DFT results

HfRh₂Zn (Pmmm, no. 47) / HSE / polycrystalline shear modulus in the Voigt-Reuss-Hill approximation 69.88 GPa / Young's modulus E in the Hill approximation 186.4 GPa / Poisson's ratio (Voigt–Reuss–Hill average) 0.334
HfP₂V₃ (I4mm, no. 107), under biaxial strain of -0.75% in the (110) plane / HISS / atomic volume 13.5 A^3/atom